Simulation summary

Mg₆Si₄C₄O₇ (#164), temperature: 300, grain: 20; r2SCAN meta-GGA; lattice thermal conductivity along the most conductive direction at 300 K (BTE, r2SCAN) 36.08 W/m·K; direction-averaged phonon thermal conductivity of the isotopically pure crystal at 300 K from the Boltzmann transport equation with r2SCAN 33.26 W/m·K; 4-phonon to total scattering rate ratio for heat-carrying modes (phonon BTE, r2SCAN, 300 K) 12.0 %; κ-weighted median phonon MFP (r2SCAN, BTE, 300 K) 25.7 nm; κph,a (300 K, r2SCAN BTE) 36.08 W/m·K; lattice contribution to the thermal conductivity along b at 300 K (Boltzmann transport, r2SCAN meta-GGA) 36.08 W/m·K